Compound, Case, Method, Remark, Result
cluster of 3 Fe atoms on adsorbate-free Ge(100) in the p(2×2) buckled-dimer reconstruction, "most stable structure found, including reactions with the surface", r2SCAN+rVV10, "may include a change of the surface itself; an atom lies within the surface; the lowest form lies wholly beneath the top layer; it reacts with the surface, and a lower structure may well be missing", shortest Fe-Fe distance within the cluster 2.53 Å; shortest distance to a surface Ge atom 2.38 Å; net Bader charge on the cluster 0.69 e; net Hirshfeld spin moment on the cluster 7.1 μB; adhesion energy against the free cluster frozen in this shape (positive if bound) 8.46 eV
a 5-atom Fe cluster on Mo(110), lowest flat-lying form, r2SCAN+rVV10, -, shortest Fe-Fe distance within the cluster 2.45 Å; shortest distance to a surface Mo atom 2.41 Å; net Bader charge on the cluster -0.23 e; net Hirshfeld spin moment on the cluster 15.3 μB; adhesion energy against the free cluster frozen in this shape (positive if bound) 14.75 eV
2-atom Fe cluster on the Pt(111) surface, energetically best arrangement flat on the substrate, r2SCAN+rVV10, includes a change of the slab's own moment, shortest Fe-Fe distance within the cluster 2.69 Å; shortest distance to a surface Pt atom 2.39 Å; net Bader charge on the cluster 1.37 e; net Hirshfeld spin moment on the cluster 7.2 μB; adhesion energy against the free cluster frozen in this shape (positive if bound) 7.75 eV
a 4-atom Fe cluster on monolayer h-BN, lowest flat-lying form, r2SCAN+rVV10, the flat form isn't level, shortest Fe-Fe distance within the cluster 2.25 Å; shortest distance to a surface N atom 2.12 Å; net Bader charge on the cluster 0.54 e; net Hirshfeld spin moment on the cluster 12.3 μB; adhesion energy against the free cluster frozen in this shape (positive if bound) 0.95 eV